First-principles data

Formula	System	Functional	Result
bimolecular gas-phase insertion step SiHCl + In(CH3)3 → In(SiHClCH3)(CH3)2	-	ωB97X-D3(BJ)	distance in the product between the formerly bonded In and C atoms 3.78 Å; Mayer bond index for the cleaved In-C bond in the product 0.00; r_In–Si (new bond, product geometry) 2.55 Å; BO_Mayer(In–Si) of the new bond in the product 0.86; r_Si–C (new bond, product geometry) 1.87 Å; BO_Mayer(Si–C) of the new bond in the product 1.13
In(CH3)3 + SiCl(CH3)3 → In(CH3)2Cl + Si(CH3)4 (gas-phase ligand exchange)	-	ωB97X-D3(BJ)	r(In–C) of the reacting bond in the first reactant 2.15 Å; In–C Mayer bond order in the first reactant (reacting bond) 1.03; net charge on the In atom in reactant 1 by Hirshfeld partitioning 0.60 e; Si–Cl interatomic distance for the bond undergoing reaction in the second reactant 2.08 Å; Mayer bond order of the second reactant's reacting silicon–chlorine bond 1.09; Hirshfeld charge on Si in the second reactant 0.39 e
intermediate of the gas-phase ligand exchange In(CH3)3 + Al(N(CH3)2)3 → In(N(CH3)2)(CH3)2 + Al(N(CH3)2)2(CH3)	singlet state, old and new bonds both present	ωB97X-D3(BJ)	In–C separation for the bond that undergoes scission in the reaction 2.45 Å; In-C Mayer bond order (bond broken by the reaction) 0.36; Al–N separation for the bond that undergoes scission in the reaction 1.94 Å; Al-N Mayer bond order (bond broken by the reaction) 0.70; In-N internuclear distance for the bond formed in going from reactants to products 2.20 Å; Mayer bond order for the indium–nitrogen bond established in the course of the reaction 0.40